DFT results

Crystal; System; Theory; Remark; Result
gas-phase reaction GeH3(SiH3) → GeH3 + SiH3; -; a collision-limit estimate on PBE0-D3(BJ); not checked against measurements; "log10(k∞,max/s⁻¹) at 200 °C -14.9; log10(k∞,max/s⁻¹) at 300 °C -9.2; log10(k∞,max/s⁻¹) at 400 °C -5.3"
gas-phase reaction ZnCl(OtBu) → Zn(OtBu) + Cl; -; PBE0-D3(BJ); -; "Zn-Cl bond length to the leaving ligand in the reactant 2.068 Å; total Mayer-Wiberg bond order to the leaving ligand 0.52; k_rel (relaxed force constant) of the bond undergoing dissociation 266 N/m; q_Bader(leaving ligand) in the reactant -0.57 e; electronic dissociation energy with fragments kept at their geometries in the reactant 443 kJ/mol"
aqueous-phase oxidation of GeH(SiH3)F-SiH3 (a model cluster for SiGe) with H2O2 at the Ge-Si bond; microsolvated by 3 additional H2O, c(etchant) = 1 mol/L, oxidation in multiple steps; ωB97M-V/C-PCM//B3LYP-D4; "this method missed its lab check; ωB97M-V's barriers for Ge and SiGe are far above those from measured etch rates"; "ΔG‡(25 °C, largest rise from reactants or any earlier minimum) 106.3 kJ/mol; log10 of the reaction rate per bond in 1/s from the Eyring equation at 25 °C with 1 M etchant -5.8"
gaseous MoOFCl⁺; doublet, cation of: chlorofluorooxomolybdenum; ωB97X-D3(BJ); -; "Hirshfeld atomic charge of Mo 1.20 e; Hirshfeld atomic charge of O -0.14 e; Hirshfeld atomic charge of F -0.13 e; Hirshfeld atomic charge of Cl 0.07 e; Mo Hirshfeld spin population 0.93; O Hirshfeld spin population -0.02"